DFT results

Within r²SCAN, HfIr3/GaN(10-10) is found to have an interface energy of 1.75 J/m². Within r²SCAN, Sc3Si5/ZnSe(001) is found to have an interface energy of -0.19 J/m². Within r²SCAN, Ta5Si3 on Si(001), with segregated Al is found to have an interface energy of 1.55 J/m². Within r²SCAN, NbH2 on c-BN(001) is found to have an interface energy of 3.19 J/m². Within r²SCAN, Ti5Te4/3C-SiC(110) is found to have an interface energy of 1.73 J/m². Within r²SCAN, CaAg/diamond(001) is found to have an interface energy of 3.86 J/m². ErSi/diamond(001) was studied in r²SCAN, where its interface energy equals 4.11 J/m². YGa2/InAlAs2(001) was studied in r²SCAN, where its interface energy equals 0.03 J/m². TiPt8/4H-SiC(0001) was studied in r²SCAN, where its interface energy equals 0.50 J/m². Within r²SCAN, Zr3Si2/Si(111), with Ga segregated at the interface is found to have an interface energy of 0.75 J/m². Within r²SCAN, Hf2Si on Si(001), with segregated Ti is found to have an interface energy of 0.86 J/m². Within r²SCAN, ErZn12 on Si(110) is found to have an interface energy of 0.85 J/m².